DFT results

r2SCAN run on bixbyite indium(III) oxide, migration of the indium vacancy, q = -3 (remark: not checked against measurements) finished: single-hop diffusion barrier at the shortest hop distance of 3.36 Å = 2.26 eV
r2SCAN run on diamond-cubic silicon (Fd-3m, No. 227), interstitial copper (Cu_i) diffusion, q = +1 finished: three-dimensional migration energy = 0.07 eV
r2SCAN run on rutile germania (P42/mnm, No. 136), germanium-vacancy-assisted migration of germanium-site tin, q = -4 finished: migration energy barrier along the [0 0 1] direction = 2.92 eV, maximum E_saddle among steps that move the dopant = 2.92 eV, three-dimensional diffusion barrier (upper limit) = 3.05 eV
HSE06 run on hexagonal lanthana, lanthanum-vacancy-assisted migration of lanthanum-site tin, q = -2 (remark: this method missed its lab check) finished: activation energy for migration in the (0 0 1) plane = 1.42 eV
HSE06 run on SnO (P4/nmm), Au migration by the interstitial mechanism, tetragonal, charge +1 finished: (0 0 1) in-plane migration barrier = 0.33 eV
r2SCAN run on fcc copper (Fm-3m, No. 225), copper-vacancy-assisted migration of copper-site nickel finished: three-dimensional migration energy = 1.14 eV, maximum E_saddle among steps that move the dopant = 1.14 eV, diffusion activation energy = 2.31 eV, vacancy formation energy (VFE) = 1.18 eV, binding energy of the solute-vacancy pair (positive when bound) = 0.01 eV [lab value: Cu (Fm-3m): activation energy of diffusion = 230 kJ/mol (for Ni)]
r2SCAN run on bixbyite yttria (Ia-3, No. 206), interstitial zinc (Zn_i) diffusion, q = 0 (remark: In r2SCAN a form with the displaced host atom further from the guest, or the host further rearranged, lies up to 0.4 eV below the lowest compact form) finished: three-dimensional migration energy = 0.26 eV
RPA+ on r2SCAN's orbitals run on corundum aluminum oxide, interstitial palladium (Pd_i) diffusion, q = 0 (remark: this method missed its lab check) finished: activation energy for migration in the (0 0 1) plane = 1.71 eV
RPA+ on HSE06's orbitals run on β-gallium(III) oxide, interstitial bromine (Br_i) diffusion, q = +1 (remark: this method missed its lab check) finished: diffusion barrier along [0 1 0] = 0.17 eV
r2SCAN run on fluorite-type nickel disilicide (Fm-3m, No. 225), interstitial helium (He_i) diffusion finished: three-dimensional migration energy = 3.61 eV
RPA+ on r2SCAN's orbitals run on SiO2, F migration by the vacancy mechanism, α-quartz, on O's site, paired with a vacancy of O, charge +1 (remark: r2SCAN's barrier changed by +0.31 eV from the smaller supercell to the larger, so it may not be converged in the cell's size; The r2SCAN search in 72 sites also met a path whose top is at only about 4.1 eV; At the highest saddle the closed shell isn't the lowest electronic state; this method missed its lab check) finished: three-dimensional diffusion barrier = 4.80 eV
CCSD(T) embedded in RPA+ run on orthorhombic disilicon dinitride oxide, interstitial carbon (C_i) diffusion, q = 0 (remark: At the highest saddle the closed shell isn't the lowest electronic state; this method missed its lab check) finished: three-dimensional diffusion barrier = 3.66 eV
HSE06 run on 4H-silicon carbide, interstitial gold (Au_i) diffusion, q = -1 (remark: this method missed its lab check) finished: activation energy for migration in the (0 0 1) plane = 1.68 eV
RPA+ on HSE06's orbitals run on zinc blende gallium antimonide, interstitial zirconium (Zr_i) diffusion, q = +1, unpaired electrons: 3 (remark: If the spin changes on the way, to 1 unpaired electrons, the barrier in r2SCAN could be as low as 1.47 eV) finished: three-dimensional diffusion barrier = 1.95 eV
HSE06 run on ordered ferroelectric Hf0.5Zr0.5O2, interstitial zinc (Zn_i) diffusion, q = 0 (remark: this method missed its lab check) finished: diffusion barrier along [1 0 0] = 1.65 eV
HSE06 run on wurtzite aluminum nitride (P63mc, No. 186), interstitial chlorine (Cl_i) diffusion, q = -1 (remark: r2SCAN's barrier changed by +0.32 eV from the smaller supercell to the larger, so it may not be converged in the cell's size) finished: (0 0 1) in-plane migration barrier = 1.12 eV
HSE06 run on ZnO, Fe migration by the interstitial mechanism, wurtzite, charge +3, unpaired electrons: 5 (remark: In r2SCAN a form with the displaced host atom further from the guest, or the host further rearranged, lies up to 0.3 eV below the lowest compact form; this method missed its lab check) finished: activation energy for migration in the (0 0 1) plane = 1.21 eV
r2SCAN on a learned potential's paths run on hafnia (HfO2) (Pbca, No. 61), migration of the oxygen vacancy, ion charge: -2, path: the easiest finished: migration barrier = 0.73 eV
r2SCAN run on fcc silver (Fm-3m, No. 225), silver-vacancy-assisted migration of silver-site rhenium (remark: The lowest form has the vacancy as far from the guest as the definition allows, so they may repel, and be kept together only by the definition) finished: three-dimensional migration energy = 1.06 eV, maximum E_saddle among steps that move the dopant = 1.06 eV, diffusion activation energy = 1.90 eV, vacancy formation energy (VFE) = 0.86 eV, binding energy of the solute-vacancy pair (positive when bound) = 0.02 eV
HSE06 run on GaP (F-43m), Li migration by the interstitial mechanism, zinc-blende, charge +1 finished: three-dimensional migration energy = 0.65 eV
RPA+ on HSE06's orbitals run on BN, Br migration by the interstitial mechanism, zinc-blende, charge +1 (remark: this method missed its lab check) finished: three-dimensional diffusion barrier = 5.63 eV
r2SCAN on a learned potential's paths run on MAX-phase niobium gallium carbide, migration of the niobium vacancy, path: the easiest finished: migration barrier = 4.16 eV
r2SCAN on a learned potential's paths run on YAl2Si2 (P-3m1, No. 164), interstitial aluminum (Al_i) diffusion, path: the easiest finished: migration barrier = 0.75 eV
RPA+ on r2SCAN's orbitals run on zinc blende boron arsenide, interstitial tantalum (Ta_i) diffusion, q = +1 (remark: r2SCAN's own value at that k-point differs by 0.32 eV from that with the cell's usual sampling, so the defect's levels disperse or its state differs; this method missed its lab check) finished: three-dimensional diffusion barrier = 3.05 eV
r2SCAN run on TiSi2 (Fddd), P migration by the vacancy mechanism, C54, on Si's site, paired with a vacancy of Si finished: migration energy barrier along the [1 0 0] direction = 0.90 eV, maximum E_saddle among steps that move the dopant = 0.34 eV, activation barrier for migration along the (0 0 1) plane (upper bound) = 1.04 eV, three-dimensional diffusion barrier (upper limit) = 1.05 eV
RPA+ on r2SCAN's orbitals run on YF3, O migration by the vacancy mechanism, orthorhombic, on F's site, paired with a vacancy of F, charge 0 (remark: this method missed its lab check) finished: three-dimensional diffusion barrier = 0.55 eV
HSE06 run on anatase titanium dioxide, migration of the titanium vacancy, q = -4 (remark: not checked against measurements) finished: single-hop diffusion barrier at the shortest hop distance of 3.05 Å = 2.00 eV
r2SCAN run on ordered zinc blende Si0.5Ge0.5, interstitial tantalum (Ta_i) diffusion, q = +1, unpaired electrons: 2 finished: three-dimensional diffusion barrier = 2.03 eV
HSE06 run on bulk 2H-tungsten diselenide (P63/mmc, No. 194), interstitial chlorine (Cl_i) diffusion, q = -1 (remark: r2SCAN's barrier changed by -0.29 eV from the smaller supercell to the larger, so it may not be converged in the cell's size) finished: (0 0 1) in-plane migration barrier = 1.71 eV
RPA+ on r2SCAN's orbitals run on zinc blende gallium arsenide, interstitial antimony (Sb_i) diffusion, q = +1 finished: three-dimensional diffusion barrier = 0.88 eV
HSE06 run on ZnSe, C migration by the interstitial mechanism, zinc-blende, charge +2 (remark: this method missed its lab check) finished: three-dimensional diffusion barrier = 0.80 eV
r2SCAN run on bulk 2H-molybdenum disulphide (P63/mmc, No. 194), interstitial oxygen (O_i) diffusion, q = 0 finished: (0 0 1) in-plane migration barrier = 1.68 eV, three-dimensional diffusion barrier (upper limit) = 3.23 eV